Computed values

## V4O3 [P4/nmm]
r2SCAN meta-GGA results
formation energy: -1.87 eV per atom

## Rb2CoI4 [Fd-3m]
r2SCAN+U results
formation energy: -1.08 eV per atom

## monoclinic WTlCl6 [Cm, No. 8]
r2SCAN meta-GGA results
formation energy: -1.12 eV per atom

## KI3 [R-3m]
GGA-PBE results
formation energy: -0.76 eV per atom
expt.: KI3 (phase not stated): formation enthalpy = -76.6 kcal/mol, or -0.83 eV/atom (298 K)